{"compound": "Ti₅NiSb₃", "space_group": "P6₃/mcm", "method": "LDA", "D(E) averaged from about 0.4 eV below to about 0.4 eV above EF [states/eV per atom]": 0.839}